| crystal | space group | theory | mean distance from Ga to its 12 nearest neighbours [Å] |
|---|---|---|---|
| orthorhombic ordered MnAl₁.₅Ga₁.₅ | #21 | r2SCAN meta-GGA | 2.756 |